Calculated properties

Formula  System  Functional  Mean distance to the nearest neighbour [Å]  Height between the outermost atoms [Å]  Lattice constant a [Å]
beta-arsenic telluride  two-dimensional structure, 1-layer-thick film  HSE06+D3  2.828  6.849  3.998